Calculated properties

Task: estimate the RPBE on r²SCAN geometries result for dissolved Be in MoP (space group P-6m2) (rich limits set by the pure elements or spontaneous vacancies, ignoring other compounds) (remark: the same calculation in r2SCAN missed its lab check).
Answer: equilibrium activation energy of diffusion by P vacancies, from its most stable site (Mo-rich) 3.55 eV and equilibrium activation energy of diffusion by P vacancies, from its most stable site (P-rich) 4.95 eV